Computed values

bixbyite indium(III) oxide in Ia-3, C_O–F_O pair, charge +1, C1 symmetry by HSE06 at r2SCAN's lattice => length of the defect's C-O bond 1.532 angstrom, ⟨d(F–In)⟩ over 2 In neighbors of the defect F 2.195 angstrom
amorphous InGaZnO4 network, reaction Zn-O + NH3 → Zn-NH2 + H-O of one molecule with one Zn-O bond, lowest found in a search over such bonds by PBE0-D3(BJ) on r2SCAN+rVV10 geometries (remark: barely checked against measurements; a learned potential made the glass; probably about 0.2 eV too low, to judge by coupled cluster on molecules; the search is unsure in glasses with a metal; the molecule may have easier ways to react; the attacked bond doesn't fully break; includes a lasting rearrangement of the glass; a higher saddle may lie on the way) => transition-state energy relative to the gas-phase molecule and pristine glass -0.02 eV
the reaction N2O* → N2* + O* on Ru(0001) precovered with 2.0 CH2CHCHCH2 per nm², 1.02 nm² cell by harmonic transition-state theory on r2SCAN+rVV10//rev-vdW-DF2 (remark: the same calculation in rev-vdW-DF2 missed its lab check on clean surfaces' barriers) => log10 k_f(200 °C) in s⁻¹ 11.2, log10 k_f(300 °C) in s⁻¹ 11.6, log10 k_f(400 °C) in s⁻¹ 11.8, log10 of the reverse rate constant in s⁻¹ at 300 °C, per site at unit coverages -13.3, common logarithm of the reaction probability per surface collision from the gas phase at 300 °C, layer blocking not included 0.0
PtAl in P213, added Al atom, having taken the site of one Pt, which it pushed off by r2SCAN meta-GGA (remark: a host atom left its site as it relaxed) => relaxation volume V_rel calculated with a supercell of 216 lattice sites 26.3 Å³, d_min(defect–Pt) 2.31 angstrom
OH-terminated m-ZrO2(-111) (4.5 bridging OH nm⁻²), surface O atom (bonded to Zr, and to Hf of the adsorbate; 0.6 Å above the adsorbate-free surface's top heavy atom) beside the adsorbed product of the step O-H* + O-Hf(NEtMe)3* → (O)2Hf(NEtMe)2* + HNEtMe (earlier: Hf(NEtMe)4 binds at O-H and loses NEtMe as HNEtMe), coverage 0.75 per nm² by r2SCAN+rVV10 (remark: the product may have lower forms) => bonded O–Zr distance 2.02 angstrom, d(O–Hf_ads) 1.93 angstrom
SiC in P63mc, Be on Si's site at the Si core of the basal 30° Shockley partial, 4H polytype, Burgers vector 1/3⟨1-100⟩, line along ⟨11-20⟩, glide plane (0001), core structure: glide set, with its core atoms paired along the line, one defect per 12.3 Å of line by r2SCAN meta-GGA (remark: this method missed its lab check in Si) => E_b to the dislocation (E_b > 0 attractive), E_F − E_VBM = 0.44 eV 3.28 eV, E_b to the dislocation (E_b > 0 attractive), E_F − E_VBM = 2.44 eV 0.32 eV
Sn (tin) in I41/amd, white-tin-type structure, in tension along [110], other stresses relaxed by r2SCAN meta-GGA => transverse strain along [001] at 1% tensile strain -0.3 %, transverse strain along [001] at 2.5% tensile strain -0.7 %, transverse strain along [001] at 5% tensile strain -1.3 %, transverse strain along [001] at 7.5% tensile strain -1.8 %, transverse strain along [001] at 10% tensile strain -2.3 %, transverse strain along [001] at 12.5% tensile strain -2.7 %
CCCC(CF)O adsorbed on Al/Cu-terminated θ-CuAl2(101) by RPBE//rev-vdW-DF2 (remark: the same calculation in rev-vdW-DF2 missed its lab check; the surface itself rearranges) => formation energy ΔE_f with respect to gaseous CH4, H2O, HF and H2 11.32 eV
pristine β-Ga2O3(010), surface Ga atom (bonded to 3 O, and to C of the adsorbate; 0.1 Å above the adsorbate-free surface's top heavy atom) beside reacted AlMe2Cl (split into CH3AlCl (on Ga and O) and CH3 (on Ga)), coverage 0.73 per nm² by r2SCAN+rVV10 (remark: the surface is metastable, as it has a lower form; other products may be lower) => shortest Ga–O bond 1.87 angstrom, maximum bond distance r_max(Ga–O) 1.95 angstrom, d(Ga–C_ads) 1.94 angstrom
a shorted capacitor of polar (Pca21) HfO2 (001) between Co-ended CoSi2(001) electrodes, 8 cation planes thick, fluorite-type CoSi2 strained to fit the film, abrupt single-domain model, polarization counted from cubic fluorite, polarized from bottom to top, with one O moved from the film's outermost layer into the electrode at the bottom interface, one per 52 Å², neutral cell, planes counted from the interface that the polarization points away from by r2SCAN+rVV10 (remark: not checked against measurements; the electrode is strained by up to 5.6%) => shift of the local bands in cation layer 1 caused by the defect, measured from the Fermi energy -0.12 eV, shift of the local bands in cation layer 2 caused by the defect, measured from the Fermi energy -0.28 eV, shift of the local bands in cation layer 3 caused by the defect, measured from the Fermi energy -0.28 eV, shift of the local bands in cation layer 4 caused by the defect, measured from the Fermi energy -0.19 eV, shift of the local bands in cation layer 5 caused by the defect, measured from the Fermi energy -0.13 eV, shift of the local bands in cation layer 6 caused by the defect, measured from the Fermi energy -0.07 eV
otherwise clean AlSb(110), reaction AsH2C(CH3)3(g) + CH3* → AsHC(CH3)3* + CH4(g) (exchange with a surface group; the molecule's H atom bonds to the surface group's C atom, and the rest of the molecule stays on the surface) at a surface Al atom, a neighbouring Sb bears H, 1.61 nm² cell by HSE06-D3(BJ)//r2SCAN+rVV10 (remark: not checked against measurements) => energy barrier measured from the adsorbed state 1.28 eV, relative energy of the transition state (zero = separated reactants) -0.25 eV, energy barrier of the reverse surface reaction, from adsorbed products 1.06 eV
cubic gallium arsenide, W_i defect, charge +3, spin 3/2, about Td symmetry, nucleus: Ga with 4 As at 2.44 to 2.47 Å, 6.23 Å from the atom with the most spin, mean of 12 alike by PBEsol on HSE06 geometries (remark: the isotropic part lacks core polarization) => isotropic hyperfine parameter a(⁶⁹Ga) 2.29 MHz, dipolar hyperfine coupling T(⁶⁹Ga) (A∥ = A_iso + 2T) 0.21 MHz
GaN(0001) at θ(F) = 0.75 ML with respect to top-layer Ga, ligand transfer F* + AlCl(CH3)2 → CH3* + AlFCl(CH3), which hands CH3 to a top Ga atom (originally bonded to 3 N and 3 F), 1.40 nm² cell by transition-state theory on ωB97M-V//r2SCAN+rVV10 (remark: r2SCAN+rVV10 missed its lab check on barriers; a barrierless path may exist; a bond has opened before the start, over an unknown barrier; other bonds change too; the polar slab has an unscreened field; the products lie above the transition state) => common logarithm of the elementary-step rate constant in s⁻¹ at 150 °C, referenced to the adsorbed state 10.7, common logarithm of the elementary-step rate constant in s⁻¹ at 250 °C, referenced to the adsorbed state 11.1, common logarithm of the elementary-step rate constant in s⁻¹ at 350 °C, referenced to the adsorbed state 11.3
amorphous Ta60C15N25, melt-quenched by r2SCAN on PBEsol geometries (remark: a learned potential made the glass) => estimated proportion of the projected density of states (PDOS) at E_F due to Ta 92 %, estimated proportion of the projected density of states (PDOS) at E_F due to C 3 %, estimated proportion of the projected density of states (PDOS) at E_F due to N 5 %
Rh(cyclohexa-1,3-diene)_ads → Rh_ads + cyclohexa-1,3-diene_ads on the (100) facet of rhodium, chd: 1,3-cyclohexadiene by harmonic transition-state theory on r2SCAN+rVV10//rev-vdW-DF2 (remark: the same calculation in rev-vdW-DF2 missed its lab check on barriers; the barrier may be far too high, as the path may not begin at the reactant's lowest pose; DFT didn't follow the whole path) => log10 k_f(200 °C) in s⁻¹ -4.2, log10 k_f(300 °C) in s⁻¹ -1.1, log10 k_f(400 °C) in s⁻¹ 1.1, log10 of the reverse rate constant in s⁻¹ at 300 °C, per site at unit coverages -2.2
diamond(111) with a full monolayer of H on the top C atoms, one each, etch step (*C)2CH2 + H(g) → (*C)CH3 + *C• (H• breaking the C-C back bond; once the site has reacted with 1 H2), 0.88 nm² cell by transition-state theory on RPBE//r2SCAN+rVV10 (remark: r2SCAN+rVV10 missed its lab check on barriers; semilocal DFT tends to lower or remove radicals' barriers) => log10 of the reaction rate per free site (s⁻¹) from the gas at 1 Torr and 25 °C -12.3, log10 of the reaction rate per free site (s⁻¹) from the gas at 1 Torr and 250 °C -4.9, log10 of the reaction rate per free site (s⁻¹) from the gas at 1 Torr and 600 °C -0.9
(101) surface of α-cristobalite SiO2 with 4.9 Q³ silanols/nm², band of the bend of OH bonded to Hf (mixed with the torsion of OH bonded to Si; one mode per cell) at the reacting site after the step Hf-O-H* + ZrCl4 → Hf-O-ZrCl3* + HCl (earlier: HfCl4 binds at O-H and loses Cl as HCl, then H2O replaces the grafted group's Cl with OH, releasing HCl (three times)), 1.6 nm² cell by rev-vdW-DF2 (remark: such values missed their lab check in r2SCAN+rVV10; the product may have lower forms) => wave number (harmonic) 468 cm^-1
Mo (molybdenum) in Im-3m, interstitial C paired with W substituting for Mo, 108-site supercell, 3.94 Å apart, sharing 1 host neighbour, C beside 6 Mo by r2SCAN meta-GGA => excess relaxation volume of the pair over the two separated defects combined 0.1 Å³, greatest distance moved by a host atom 0.38 angstrom, partial charge on tungsten from Bader analysis -0.18 e, minimum W-Mo distance 2.61 angstrom, displacement of W from the ideal lattice site 0.07 angstrom, partial charge on carbon from Bader analysis -1.49 e
(110) face of tungsten, initially clean, with 7.1 Cl per nm² added, one impact of a neutral 25 eV Ar atom, incident along the normal, on a line that passes 1.48 Å from Cl 1.9 Å above the top and 0.57 Å from W at the top, slab at 0 K by r2SCAN molecular dynamics (remark: not checked against measurements; one trajectory, not a mean) => outgoing kinetic energy of the scattered argon projectile 6.21 eV, Ar energy retention on reflection 24.8 %, angle of emergence of the backscattered Ar from the normal 20 degrees, total scattering angle of reflected Ar with respect to the incident beam direction 160 degrees
polar orthorhombic hafnia in Pca21, In_Hf defect, net spin 1 μB at charge -2 and 0 μB at charge -3 by HSE06 hybrid DFT (remark: one charge is never the lowest (negative U); the same atoms are lower as another defect; from an extrapolated curve; such values missed their lab check) => relaxation energy in charge state -3, from the equilibrium geometry of charge state -2 1.39 eV, Huang–Rhys S of the final charge state -3 after a vertical transition at the geometry of charge state -2 53
wurtzite BeO in P63mc, interstitial Ti by DD-RSH-CAM => d_NN(Ti–O) at q = +4 1.81 angstrom, d_NN(Ti–Be) at q = -3 1.98 angstrom, d_NN(Ti–Be) at q = -4 1.95 angstrom
hydrolysis of the In–P bond in the InP cluster model In(OH)2(H2O)-PH2 by H2O in aqueous solution, 2 further explicit waters, in pure water, hydrolysis by DLPNO-CCSD(T)/CBS//B3LYP-D4 plus ωB97M-V/SMD solvation (remark: this method missed its lab check; includes the metal's uptake of water; the metal may hold too few waters) => free energy of the second transition state (In–P bond breaking) relative to the isolated reactants at 25 °C 41.4 kJ/mol, Gibbs free energy of the product complex relative to the separated reactants at 25 °C 31.0 kJ/mol
zinc-blende ZnSe in F-43m, P on Zn's site, charge +1, no free-carrier scattering, 1e20 defects/cm³ by HSE06 (partly with r2SCAN force constants) + T-matrix and Boltzmann transport (remark: the same calculation in r2SCAN missed its lab check on dopants that give free carriers; the defect's scattering is probably a little low; from a small supercell, whose images affect the defect strongly; rough, as an atom is too loosely held to be harmonic) => lattice thermal conductivity at room temperature with defect scattering from force-constant changes only 7.16 W/m-K
bare CoSi2(111), ending in a Si-Co-Si trilayer, ordered monolayer of the carboxylic acid C9H18O2 (R-COOH → RCOO* + ½ H2, R = octyl), 3.28 molecules per nm², 2 per cell by rev-vdW-DF2 (remark: not checked against measurements) => grafting energy per molecule from the vapour onto the ungrafted surface (favourable when negative) -1.55 eV, area-normalized reaction energy with respect to the uncoated substrate and the vapor (negative values favorable) -5.1 eV/nm², work function of the bare surface 5.32 eV
IrAl3 in P63/mmc, freestanding (10-10) thin film (t = 0.83 nm), 7 atomic layers, both faces Al-terminated, 300 K, current along [1-210] by PBEsol + non-self-consistent spin-orbit coupling on rescaled r2SCAN geometries (remark: not checked against measurements) => conductance per unit width in the ballistic limit (Fermi energy shifted by -0.2 eV) 4.53 G₀/nm, conductance per unit width in the ballistic limit (Fermi energy shifted by -0.1 eV) 4.18 G₀/nm, conductance per unit width in the ballistic limit (Fermi energy shifted by +0.1 eV) 3.14 G₀/nm, conductance per unit width in the ballistic limit (Fermi energy shifted by +0.2 eV) 3.83 G₀/nm
ordered Hf0.5Zr0.5O2 in Pc, Al_Zr–Ti_Hf pair, polar orthorhombic phase, Hf and Zr in alternate (001) planes, charge -1, atom: Ti with 7 O at 1.89 to 2.62 Å, part of the defect by r2SCAN meta-GGA => Ti Bader charge q (ground state) 2.31 e
RuO4 adsorbate on the (110) face of chlorinated rutile TiO2, 2.6 terminal Cl/nm² and 2.6 bridging Cl/nm², coverage 0.87 per nm², intact by rev-vdW-DF2//r2SCAN+rVV10 (remark: not checked against measurements; depends on the slab's thickness) => adsorption energy E_ads (negative = exothermic) -0.89 eV
B-niobium(V) oxide, Sc_Nb defect by DD-RSH-CAM => classical activation energy for non-radiative electron capture by a centre of charge -1 0.16 eV, free-to-bound emission peak (radiative electron capture, initial q = -1) 1.06 eV
gaseous WO2Br, name: bromodioxotungsten by binary-encounter-Bethe (BEB) theory on G0W0 levels//ωB97X-D3(BJ) (remark: not checked against measurements) => Maxwellian-averaged ionization rate coefficient at an electron temperature of 2 eV 2e-16 m³/s, Maxwellian-averaged ionization rate coefficient at an electron temperature of 3 eV 1.9e-15 m³/s, Maxwellian-averaged ionization rate coefficient at an electron temperature of 5 eV 1.4e-14 m³/s, Maxwellian-averaged ionization rate coefficient at an electron temperature of 10 eV 7.5e-14 m³/s
Mo(110)/w-Al0.67Sc0.33N(0001)/Mo(110) capacitor in short circuit, 8 cation planes thick, ordered alloy with zigzag chains of the rarer cation, bcc Mo strained to fit the film, single domain, with In in place of all the outermost cations at its top interface, polarized toward the top interface by r2SCAN+rVV10 (remark: the same calculation in HSE06 missed its lab check; an interface reacted) => φ_Bn at the interface where P points from the electrode into the film 0.88 eV, electron Schottky barrier height with polarization pointing toward the interface 1.11 eV, hole injection barrier at the electrode from which the polarization points away 2.36 eV, hole Schottky barrier height with polarization pointing toward the interface 2.14 eV
prereaction complex for gas-phase formation of MoO2(OOH)F and HF from MoO2F2 and H2O2 by protonolysis, singlet by ωB97X-D3(BJ) => H–F distance (bond formed in the reaction) 2.35 angstrom, Mayer bond order of the new H–F bond made by the reaction 0.00
the reactant complex of the gas-phase protolysis InF3 + CH3C(O)OH → In(CH3C(O)O)F2 + HF, singlet by ωB97X-D3(BJ) => length of the In–F bond that is cleaved in the reaction 2.02 angstrom, MBO of the In–F bond that breaks in the reaction 0.61, length of the H–O bond that is cleaved in the reaction 1.03 angstrom, MBO of the H–O bond that breaks in the reaction 0.82, In–O distance (bond formed in the reaction) 2.15 angstrom, Mayer bond order of the new In–O bond made by the reaction 0.43